First-principles data

* zinc telluride (ZnTe), hydrogen in an interstitial position, charge state -1: DFT (PBEsol) (remark: rough, as an atom is too loosely held to be harmonic) on-site spring constant k_min of hydrogen in the most compliant direction 1.5 eV/Å², on-site force constant of H along the intermediate principal axis 4.3 eV/Å², largest eigenvalue of the on-site force-constant matrix of H 6.3 eV/Å²